Calculated properties

[r²SCAN] indium gallium oxide (amorphous, 1 In per 2 Ga), O atom (bonded to 3 In; 3.11 Å from the defect) at an O vacancy (charge 0; the missing O was bonded to 1 In and 2 Ga; nearest metals Ga at 1.5 Å, In at 1.9 Å, Ga at 2.4 Å, In at 3.2 Å and Ga at 3.6 Å) (remark: not checked against measurements; a learned potential made the glass; with the core hole its sign may differ): initial-state O 1s core-level shift (CLS) from the mean O binding energy in the defect-free film = -0.61 eV, initial-state O 1s core-level shift (CLS) from the same atom's binding energy in the pristine structure = -0.09 eV
[r²SCAN] amorphous In-Ga-Zn-O (In:Ga:Zn = 2:1:3), O atom (bonded to 1 In, 1 Ga and 2 Zn; 2.85 Å from the defect) at an O vacancy holding one H (charge +1; as H on metal; the missing O was bonded to 2 In and 1 Ga; nearest metals In at 2.1 Å, In at 2.3 Å, Ga at 2.7 Å, Zn at 3.0 Å and Ga at 3.2 Å) (remark: not checked against measurements; a learned potential made the glass; includes a lasting rearrangement of the glass; without the cell's charged background, about 0.2 eV higher per unit of positive charge; with the core hole its sign may differ): initial-state O 1s core-level shift (CLS) from the mean O binding energy in the defect-free film = -0.54 eV, initial-state O 1s core-level shift (CLS) from the same atom's binding energy in the pristine structure = 0.07 eV
[r²SCAN] amorphous In-Ga-Zn-O (In:Ga:Zn = 3:1:2), O atom (bonded to 3 In and 1 Ga; to 2 In and 2 Ga without the defect; 3.57 Å from the defect) at an O vacancy (charge +2; the missing O was bonded to 2 In, 1 Ga and 1 Zn; nearest metals In at 1.9 Å, Ga at 2.0 Å, In at 2.6 Å, In at 2.9 Å and Zn at 3.2 Å) (remark: not checked against measurements; a learned potential made the glass; includes a lasting rearrangement of the glass; without the cell's charged background, about 0.2 eV higher per unit of positive charge; with the core hole its sign may differ): initial-state O 1s core-level shift (CLS) from the mean O binding energy in the defect-free film = -0.11 eV, initial-state O 1s core-level shift (CLS) from the same atom's binding energy in the pristine structure = -0.22 eV
[r²SCAN] amorphous In-Ga oxide (In:Ga = 3:1), O atom (bonded to 3 In and 1 Ga; 3.49 Å from the defect) at an O vacancy (charge 0; the missing O was bonded to 4 In; nearest metals In at 1.5 Å, In at 2.2 Å, In at 2.2 Å, In at 2.5 Å and In at 3.7 Å) (remark: not checked against measurements; a learned potential made the glass; with the core hole its sign may differ): initial-state O 1s core-level shift (CLS) from the mean O binding energy in the defect-free film = 0.34 eV, initial-state O 1s core-level shift (CLS) from the same atom's binding energy in the pristine structure = 0.12 eV
[r²SCAN] gallium zinc oxide (amorphous, 5 Ga per 1 Zn), O atom (bonded to 2 Ga and 1 Zn; 3.25 Å from the defect) at interstitial H (charge -1; as a hydroxyl; nearest metals Ga at 2.3 Å, Ga at 2.3 Å, Zn at 3.0 Å, Ga at 3.0 Å and Ga at 3.1 Å) (remark: not checked against measurements; a learned potential made the glass; the structure isn't a minimum in HSE06; metals trap two of the electrons; without the cell's charged background, about 0.2 eV higher per unit of positive charge; with the core hole its sign may differ): initial-state O 1s core-level shift (CLS) from the mean O binding energy in the defect-free film = -0.29 eV, initial-state O 1s core-level shift (CLS) from the same atom's binding energy in the pristine structure = 0.12 eV
[r²SCAN] gallium zinc oxide (amorphous, 1 Ga per 5 Zn), O atom (bonded to 3 Zn; to 1 Ga and 3 Zn without the defect; 1.99 Å from the defect) at an O vacancy (charge +2; the missing O was bonded to 1 Ga and 2 Zn; nearest metals Zn at 1.8 Å, Zn at 1.8 Å, Ga at 2.9 Å, Zn at 3.1 Å and Zn at 3.5 Å) (remark: not checked against measurements; a learned potential made the glass; without the cell's charged background, about 0.2 eV higher per unit of positive charge; with the core hole its sign may differ): initial-state O 1s core-level shift (CLS) from the mean O binding energy in the defect-free film = 0.23 eV, initial-state O 1s core-level shift (CLS) from the same atom's binding energy in the pristine structure = -0.02 eV
[r²SCAN] amorphous Ga2O3, O atom (bonded to 3 Ga; 3.85 Å from the defect) at an O vacancy holding two H (charge +2; as one H on metal and a hydroxyl; the missing O was bonded to 3 Ga; nearest metals Ga at 1.8 Å, Ga at 1.9 Å, Ga at 2.3 Å, Ga at 3.0 Å and Ga at 3.7 Å) (remark: not checked against measurements; a learned potential made the glass; without the cell's charged background, about 0.2 eV higher per unit of positive charge; with the core hole its sign may differ): initial-state O 1s core-level shift (CLS) from the mean O binding energy in the defect-free film = -0.20 eV, initial-state O 1s core-level shift (CLS) from the same atom's binding energy in the pristine structure = 0.09 eV
[r²SCAN] amorphous In-Ga oxide (In:Ga = 1:1), O atom (bonded to 1 In and 2 Ga; to 1 In and 3 Ga without the defect; 3.75 Å from the defect) at an O vacancy holding two H (charge +2; as one H on metal and a hydroxyl; the missing O was bonded to 3 In and 1 Ga; nearest metals In at 2.0 Å, In at 2.2 Å, Ga at 2.4 Å, In at 2.8 Å and In at 3.8 Å) (remark: not checked against measurements; a learned potential made the glass; without the cell's charged background, about 0.2 eV higher per unit of positive charge; with the core hole its sign may differ): initial-state O 1s core-level shift (CLS) from the mean O binding energy in the defect-free film = -0.07 eV, initial-state O 1s core-level shift (CLS) from the same atom's binding energy in the pristine structure = 0.18 eV
[r²SCAN] amorphous In-Ga-Zn-O (In:Ga:Zn = 5:1:6), O atom (bonded to 1 In and 3 Zn; 2.73 Å from the defect) at an O vacancy (charge +2; the missing O was bonded to 4 Zn; nearest metals Zn at 2.5 Å, Zn at 2.6 Å, Zn at 2.6 Å, Zn at 2.9 Å and Zn at 3.0 Å) (remark: not checked against measurements; a learned potential made the glass; without the cell's charged background, about 0.2 eV higher per unit of positive charge; with the core hole its sign may differ): initial-state O 1s core-level shift (CLS) from the mean O binding energy in the defect-free film = -0.05 eV, initial-state O 1s core-level shift (CLS) from the same atom's binding energy in the pristine structure = 0.21 eV
[r²SCAN] indium zinc oxide (amorphous, 2 In per 1 Zn), O atom (of a hydroxyl; neighbours Zn at 2.05 Å (which has 4 O), In at 2.13 Å (6 O), In at 2.26 Å (5 O); H at 0.983 Å; 0.98 Å from the defect) at interstitial H (charge -1; as a hydroxyl; nearest metals In at 2.4 Å, In at 2.5 Å, Zn at 2.6 Å, In at 2.7 Å and In at 2.8 Å) (remark: not checked against measurements; a learned potential made the glass; it may ionize in a larger cell; metals trap two of the electrons, and in HSE06 such forms are almost never as stable as charge +1; includes a lasting rearrangement of the glass; without the cell's charged background, about 0.2 eV higher per unit of positive charge; with the core hole its sign may differ): initial-state O 1s core-level shift (CLS) from the mean O binding energy in the defect-free film = 0.64 eV, initial-state O 1s core-level shift (CLS) from the same atom's binding energy in the pristine structure = 0.81 eV
[r²SCAN] amorphous In-Ga-Zn-O (In:Ga:Zn = 1:4:1), O atom (bonded to 3 Ga; 3.10 Å from the defect) (the higher in shift of 2 such) at interstitial H (charge -1; as H on metal; nearest metals Ga at 1.7 Å, Ga at 1.8 Å, Ga at 2.6 Å, Zn at 2.7 Å and In at 3.1 Å) (remark: not checked against measurements; a learned potential made the glass; usually not the lowest form at this charge; without the cell's charged background, about 0.2 eV higher per unit of positive charge; with the core hole its sign may differ): initial-state O 1s core-level shift (CLS) from the mean O binding energy in the defect-free film = 0.45 eV, initial-state O 1s core-level shift (CLS) from the same atom's binding energy in the pristine structure = -0.05 eV
[r²SCAN] amorphous In-Ga-Zn oxide (In:Ga:Zn = 1:2:1), O atom (bonded to 4 In; 2.75 Å from the defect) at an O vacancy holding two H (charge +2; as one H on metal and a hydroxyl; the missing O was bonded to 2 In, 1 Ga and 1 Zn; nearest metals Zn at 2.0 Å, In at 2.2 Å, In at 2.3 Å, Ga at 2.5 Å and In at 3.4 Å) (remark: not checked against measurements; a learned potential made the glass; without the cell's charged background, about 0.2 eV higher per unit of positive charge; with the core hole its sign may differ): initial-state O 1s core-level shift (CLS) from the mean O binding energy in the defect-free film = 0.98 eV, initial-state O 1s core-level shift (CLS) from the same atom's binding energy in the pristine structure = 0.97 eV
[r²SCAN] amorphous In-Ga-Zn oxide (In:Ga:Zn = 3:2:1), O atom (bonded to 1 Ga and 3 Zn; 2.71 Å from the defect) at an O vacancy holding one H (charge +1; as H on metal; the missing O was bonded to 1 In, 1 Ga and 2 Zn; nearest metals In at 2.0 Å, Zn at 2.1 Å, Zn at 2.3 Å, Ga at 2.5 Å and In at 3.6 Å) (remark: not checked against measurements; a learned potential made the glass; includes a lasting rearrangement of the glass; without the cell's charged background, about 0.2 eV higher per unit of positive charge; with the core hole its sign may differ): initial-state O 1s core-level shift (CLS) from the mean O binding energy in the defect-free film = 0.34 eV, initial-state O 1s core-level shift (CLS) from the same atom's binding energy in the pristine structure = 0.35 eV
[r²SCAN] indium gallium oxide (amorphous, 2 In per 1 Ga), O atom (neighbours Ga at 1.85 Å (which has 4 O), In at 2.14 Å (5 O), In at 2.32 Å (6 O), In at 2.33 Å (6 O)), pristine, quenched model 6 (remark: not checked against measurements; a learned potential made the glass): initial-state O 1s core-level shift (CLS) from the mean O binding energy in the defect-free film = 0.14 eV
[r²SCAN] gallium zinc oxide (amorphous, 1 Ga per 2 Zn), O atom (bonded to 2 Ga and 1 Zn; to 3 Ga and 1 Zn without the defect; 3.45 Å from the defect) at an O vacancy (charge +2; the missing O was bonded to 1 Ga and 2 Zn; nearest metals Zn at 1.9 Å, Ga at 2.2 Å, Zn at 2.6 Å, Ga at 3.2 Å and Ga at 3.9 Å) (remark: not checked against measurements; a learned potential made the glass; includes a lasting rearrangement of the glass; without the cell's charged background, about 0.2 eV higher per unit of positive charge; with the core hole its sign may differ): initial-state O 1s core-level shift (CLS) from the mean O binding energy in the defect-free film = -0.50 eV, initial-state O 1s core-level shift (CLS) from the same atom's binding energy in the pristine structure = -0.84 eV
[r²SCAN] gallium zinc oxide (amorphous, 2 Ga per 1 Zn), O atom (bonded to 2 Ga and 1 Zn; 2.69 Å from the defect) at an O vacancy (charge 0; the missing O was bonded to 3 Ga; nearest metals Ga at 1.3 Å, Ga at 1.8 Å, Ga at 2.9 Å, Zn at 3.4 Å and Ga at 3.5 Å) (remark: not checked against measurements; a learned potential made the glass; includes a lasting rearrangement of the glass; with the core hole its sign may differ): initial-state O 1s core-level shift (CLS) from the mean O binding energy in the defect-free film = -0.58 eV, initial-state O 1s core-level shift (CLS) from the same atom's binding energy in the pristine structure = -0.29 eV